DFT results

vdW-DF-cx gives tetragonal Au2IrMg3 (#123) a minimum optical phonon frequency ω_min at the Γ point (imaginary modes negative) of 70.56 cm⁻¹.
DFT-PBEsol gives tetragonal Bi2O2Se (bismuth oxyselenide) (#139) ((110)-plane biaxial strain: +1.5%) a minimum optical phonon frequency ω_min at the Γ point (imaginary modes negative) of 31.20 cm⁻¹.
DFT-HSE06 gives CdPb3S3Se (Pmmm) a minimum optical phonon frequency ω_min at the Γ point (imaginary modes negative) of -45.58 cm⁻¹.
rVV10 predicts that Hf2TiS2Se4 (P3m1) (-3% biaxial strain in the (0001) plane) has a minimum optical phonon frequency ω_min at the Γ point (imaginary modes negative) of 19.81 cm⁻¹.
DFT-PBEsol gives rhombohedral GaNiPtLa (#160) a minimum optical phonon frequency ω_min at the Γ point (imaginary modes negative) of 84.80 cm⁻¹, a basal-plane resistivity due to electron-phonon scattering at 300 K of 18.78 micro-ohm cm, a phonon-limited resistivity along the c axis at 300 K of 41.68 micro-ohm cm, an electron-phonon interaction constant lambda of 0.515 and an electronic mean free path ℓ at 300 K of 5.597 nm.
DFT-PBEsol predicts that monoclinic ScAuCs2H6 (#8) has a minimum optical phonon frequency ω_min at the Γ point (imaginary modes negative) of 31.81 cm⁻¹, a ⟨ε_∞⟩ of 3.591 and a directionally averaged long-wavelength refractive index of 1.895.
SevenNet-l3i5 (machine-learned potential) predicts that KB2NbO6 (R-3) has a minimum optical phonon frequency ω_min at the Γ point (imaginary modes negative) of 102.9 cm⁻¹.
DFT-HSE06 predicts that LaTaO4 (Cmc21) has a minimum optical phonon frequency ω_min at the Γ point (imaginary modes negative) of 57.11 cm⁻¹.
MACE-MPA-0 (machine-learned potential) gives stannite-type SnCdCu2Te4 a minimum optical phonon frequency ω_min at the Γ point (imaginary modes negative) of 44.23 cm⁻¹.
DFT-PBEsol predicts that tetragonal CdCaK2P2 (#115) has a minimum optical phonon frequency ω_min at the Γ point (imaginary modes negative) of 82.14 cm⁻¹.
DFT-PBEsol predicts that rhombohedral Mg3Be4Se2Te5 (#160) has a minimum optical phonon frequency ω_min at the Γ point (imaginary modes negative) of 20.40 cm⁻¹.
As measured, HfO2 (P21/c) has a thermal conductivity of 1.14 W/(m K) (monoclinic). DFT-r2SCAN predicts that baddeleyite-type hafnium oxide has a minimum optical phonon frequency ω_min at the Γ point (imaginary modes negative) of 116.1 cm⁻¹, a lattice thermal conductivity at 300 K, averaged over x, y and z of 12.80 W m-1 K-1 and a direction-averaged lattice contribution to the thermal conductivity at 300 K with every element isotopically pure of 12.85 W m-1 K-1.
DFT-r2SCAN gives Mg2Hg2Se3Te (P3m1) (+1% biaxial strain in the (0001) plane) a minimum optical phonon frequency ω_min at the Γ point (imaginary modes negative) of 18.59 cm⁻¹.
r2SCAN+D3(BJ) predicts that MgGeP2 (I-42d) (+0.8% uniaxial strain along [001]) has a minimum optical phonon frequency ω_min at the Γ point (imaginary modes negative) of 112.3 cm⁻¹, a ⟨ε_∞⟩ of 8.348 and a directionally averaged long-wavelength refractive index of 2.889.
DFT-PBEsol gives LaAuGa2 (R-3m) (+3% biaxial strain in the (0001) plane, other dimensions held) a minimum optical phonon frequency ω_min at the Γ point (imaginary modes negative) of 64.70 cm⁻¹.
DFT-r2SCAN predicts that wurtzite boron phosphide (+1.6% axial strain along [11-20] at fixed cross-section) has a minimum optical phonon frequency ω_min at the Γ point (imaginary modes negative) of 223.3 cm⁻¹.
PET-OMat-S (machine-learned potential) predicts that monoclinic Sn2Cd2P3Sb (#5) has a minimum optical phonon frequency ω_min at the Γ point (imaginary modes negative) of 47.27 cm⁻¹.
r2SCAN+D3(BJ) predicts that PtClBr3 (Cc) has a minimum optical phonon frequency ω_min at the Γ point (imaginary modes negative) of 36.14 cm⁻¹.
DFT-HSE06 predicts that orthorhombic PdPtHf2 (#38) has a minimum optical phonon frequency ω_min at the Γ point (imaginary modes negative) of 89.90 cm⁻¹.
PET-OMat-S (machine-learned potential) gives monoclinic Al4BAs3Sb2 (#8) a minimum optical phonon frequency ω_min at the Γ point (imaginary modes negative) of 68.65 cm⁻¹.
DFT-PBEsol predicts that Sn2Ge5Pb (R3m) has a minimum optical phonon frequency ω_min at the Γ point (imaginary modes negative) of 26.46 cm⁻¹.
DFT-r2SCAN predicts that tetragonal Li4OI2 (#139) has a minimum optical phonon frequency ω_min at the Γ point (imaginary modes negative) of 60.59 cm⁻¹, a ⟨ε_∞⟩ of 3.644, a directionally averaged long-wavelength refractive index of 1.909 and an optical anisotropy Δn (n_e − n_o) of -0.033.
PET-MAD-S 1.6+D3(BJ) (machine-learned potential) gives rhombohedral SrPbF6 (strontium hexafluoroplumbate) (#166) (at the lattice parameters of SrGeF6) a minimum optical phonon frequency ω_min at the Γ point (imaginary modes negative) of -169.4 cm⁻¹.
rVV10 predicts that trigonal Mn2SnS6 (#164) has a minimum optical phonon frequency ω_min at the Γ point (imaginary modes negative) of 24.25 cm⁻¹.
DFT-PBEsol predicts that rhombohedral SnCdSeTe (#166) has a minimum optical phonon frequency ω_min at the Γ point (imaginary modes negative) of 41.84 cm⁻¹.
DFT-HSE06 predicts that cubic MgNiRuZr (#216) has a minimum optical phonon frequency ω_min at the Γ point (imaginary modes negative) of 182.4 cm⁻¹.
DFT-HSE06 predicts that orthorhombic W3S8O (#65) has a minimum optical phonon frequency ω_min at the Γ point (imaginary modes negative) of -538.0 cm⁻¹.
DFT-PBEsol gives hexagonal SnSc4C2Sb (#187) a minimum optical phonon frequency ω_min at the Γ point (imaginary modes negative) of 60.67 cm⁻¹, a basal-plane resistivity due to electron-phonon scattering at 300 K of 19.71 micro-ohm cm, a phonon-limited resistivity along the c axis at 300 K of 442.6 micro-ohm cm, an electron-phonon interaction constant lambda of 0.358 and an electronic mean free path ℓ at 300 K of 6.276 nm.
DFT-PBEsol predicts that orthorhombic Cd3ZnTe4 (#38) has a minimum optical phonon frequency ω_min at the Γ point (imaginary modes negative) of 27.72 cm⁻¹, a lattice thermal conductivity at 300 K, averaged over x, y and z of 4.509 W m-1 K-1 and a direction-averaged lattice contribution to the thermal conductivity at 300 K with every element isotopically pure of 4.586 W m-1 K-1.
DFT-PBEsol gives tetragonal Na3KTe2 (#115) a minimum optical phonon frequency ω_min at the Γ point (imaginary modes negative) of 56.43 cm⁻¹, a ⟨ε_∞⟩ of 4.186, a lattice thermal conductivity at 300 K, averaged over x, y and z of 0.982 W m-1 K-1, a phonon thermal conductivity perpendicular to the c-axis at 300 K of 1.018 W m-1 K-1, a κ_L,c(300 K) of 0.910 W m-1 K-1 and a direction-averaged lattice contribution to the thermal conductivity at 300 K with every element isotopically pure of 0.985 W m-1 K-1.
DFT-r2SCAN predicts that ScGe (Cmcm) has a minimum optical phonon frequency ω_min at the Γ point (imaginary modes negative) of 115.4 cm⁻¹.
HSE06+D3 predicts that monoclinic C2HgN2S2 (#14) has a minimum optical phonon frequency ω_min at the Γ point (imaginary modes negative) of 17.55 cm⁻¹.